elementary step RuCl4* + AlH3* → AlH3Cl* + RuCl3* on Al-terminated RuAl(100) | rev-vdW-DF2 (remark: this method missed its lab check) | transition-state energy relative to the separately adsorbed reactants 0.67 eV
CdTe (F-43m), O_Te at the (111) CTB, a rotation twin, charge 0 | PBEsol on r2SCAN geometries (remark: not checked against measurements) | segregation energy at the site closest to the fault plane (negative = bound) -0.015 eV